Calculated properties

At the r²SCAN level, the (1 5 0) face of YGe3 [Cmcm] shows a vacuum work function of 3.93 eV.
According to r²SCAN, the (10-11) face of Au6PtBa12 [R-3] has a vacuum work function of 2.31 eV.
According to r²SCAN, the (1 0 1) face of In3Rh4La2 [Cmce] has a vacuum work function of 3.88 eV.
At the GGA-PBEsol level, the (1 1 1) face of L21 InZrAu2 shows a vacuum work function of 4.66 eV.
According to r²SCAN, the (131) surface of PrNiGe2 [Cmcm] (no spin) has a vacuum work function of 3.86 eV.
According to DFT-LDA, the (11-22) face of Sn3Ti5 [P63/mcm] has a vacuum work function of 4.25 eV.
At the r²SCAN level, the (0 0 1) face of CrHfSi [Pnma] shows a vacuum work function of 3.94 eV.
At the r2SCAN+rVV10 level, the (1 0 1) face of BiCdNa [Pnma] shows a vacuum work function of 3.40 eV.
At the r²SCAN level, the (2 0 1) face of Co7Fe3 [C2/m] shows a vacuum work function of 4.39 eV.
According to r²SCAN, the (11-20) face of Pd4Zr3 [R-3] has a vacuum work function of 3.95 eV.
At the r²SCAN level, the (1 1 1) face of Sc3Si [P42/n] shows a vacuum work function of 3.15 eV.
According to r²SCAN, the (1 0 -3) face of In5Co2Hf4 [P2/m] has a vacuum work function of 4.38 eV.